RPBE gives interstitial F at a high-Σ asymmetric grain boundary in bcc Mo (Σ75, (3 -4 0)/(2 -11 10), 52.2°) (MLFF-screened site, rank 16 out of 129 counting from the most stable, areal solute concentration 0.67 atoms/nm²) (remark: not checked against measurements) a ΔE_seg (reference: solute at its most stable site in bulk Mo, negative = favourable) of -2.33 eV.